Q: What does GGA-PBEsol give for ZrGeAs [P4/nmm, tetragonal]?
A: The computed band gap is 0.0 eV.

Task: estimate the r²SCAN+rVV10 result for Li₂SnO₂ [C2/c, monoclinic].
Answer: computed band gap 1.6 eV

Task: estimate the r²SCAN+rVV10 result for BiCO₂I₃ [R32, rhombohedral].
Answer: computed band gap 0.7 eV

Q: What does HSE06+D3 give for RbSrSb [Pnma, orthorhombic]?
A: The computed band gap is 2.2 eV.

Task: estimate the DD-RSH-CAM with spin-orbit coupling result for SiCH₂Br₂ [Ama2, orthorhombic].
Answer: computed band gap 7.0 eV

Q: What does r²SCAN+rVV10 give for KMgC₃Sb [P3̄m1, trigonal]?
A: The computed band gap is 0.0 eV.

Task: estimate the DD-RSH-CAM with spin-orbit coupling result for cubic antiperovskite Ca₃SbN.
Answer: computed band gap 1.1 eV

Q: What does HSE give for CaZrGeO5 [P-1]?
A: The computed band gap is 5.7 eV.